- β-Si3N4 (P63/m), Mg on Si's site next to O on N's site, charge +1, spin 1, on the N site with 3 Si at a mean 1.74 Å, about C1 symmetry, nucleus: N with 3 Si at 1.74 to 1.77 Å, 2.84 Å from the atom with the most spin: HSE06 ¹⁴N A-tensor eigenvalue of smallest magnitude 0.66 MHz, intermediate-magnitude principal value of the ¹⁴N hyperfine tensor 0.71 MHz, A(¹⁴N) principal value (largest in magnitude) 9.04 MHz, core polarisation term of the ¹⁴N isotropic HFCC -2.70 MHz